At the r2SCAN+rVV10 level, Cu4ErGe4Y3 (P6_3mc) shows a K_0 of 91 GPa. According to PBEsol, C14 ZrAl2 (P63/mmc) has an E_f of -0.55 eV per atom. Experimentally, it has a formation enthalpy of -40.8 kcal/mol (298 K). At the r2SCAN+rVV10 level, AlBiMnSc2 (P-6m2) shows a volume of 22.3 Å3/atom. At the r2SCAN level, Ge3InN3 (Pm) shows an E_f of -0.05 eV per atom. According to r2SCAN+U+rVV10, O7V2W (Imm2) has an E_f of -2.30 eV per atom. According to r2SCAN+rVV10, Sc7Zr2S11 (P-1) has a volume of 18.9 Å3/atom. At the r2SCAN level, LaSc3InN5 (P1) (remark: the magnetic order is undecided) shows a magnetic moment per atom of 0.01 μB per atom. At the r2SCAN level, CuGaS3Zn (C222_1) (remark: the crystal is unstable) shows an energy release (−ΔE) on reactive uptake of O2 of 4.09 eV per molecule.